Q: What does DFT-r2SCAN give for FeCoIr2 in Pmma?
A: The highest magnetic moment on any atom is 3.11 Bohr magnetons, the magnetization is 0.00 T, the magnitude of the spin polarization at the Fermi level is 0.0 % and the min(E_non-FM) − E_FM is -109 meV per magnetic atom.